Calculated properties

We ran PBEsol on a single Ta adatom on graphene under 3% of biaxial tension (remark: the same calculation in r2SCAN+rVV10 missed its lab check on barriers; a closer site of lower spin may have been missed; assumes that the spin changes freely along the path) and found that its hopping diffusion barrier E_hop along the lowest-barrier direction is 0.899 eV.